| compound | system | functional | remark | closest F–Ru contact distance to the surface [Å] | longest F–Ru(surf) bond length [Å] | height above the topmost non-hydrogen atom of the adsorbate-free surface [Å] |
|---|---|---|---|---|---|---|
| Ru(0001), with a full layer of H in fcc hollows | F atom (bonded to 3 Ru of the surface) of reacted XeF2 (split into Xe (with no bond to the surface), F (on Ru) and HF (with H from the slab, with no bond to the surface)), coverage 0.99 per nm² | r2SCAN+rVV10 | other products may be lower | 2.23 | 2.24 | 1.6 |